First-principles data

1. HfIrRhIn in I-4m2: MACE-MPA-0 (machine-learned potential) shear modulus (VRH average) 67.81 GPa, E_VRH 181.9 GPa, elastic modulus C11 274.4 GPa, elastic modulus C12 119.1 GPa, elastic modulus C13 175.8 GPa, elastic modulus C33 231.8 GPa
2. Y3Hf2ZrP6 in C2/m: PET-MAD-S 1.6 (machine-learned potential) shear modulus (VRH average) 64.42 GPa, E_VRH 160.7 GPa, highest zone-center phonon frequency of the computed cell 330.9 cm^-1, mixing energy relative to YHfP₂ and YZrP₂ in the R3̄m structure -0.932 meV per atom, ν_VRH 0.248, polycrystalline longitudinal sound velocity 5.584 km/s